Simulation summary

formula	symmetry	case	theory	energy of substitution [eV]
tetragonal YSi₃	I4/mmm, no. 139	Gd on the Y site (site 1 of 2), 1 in 8	PBEsol	-0.13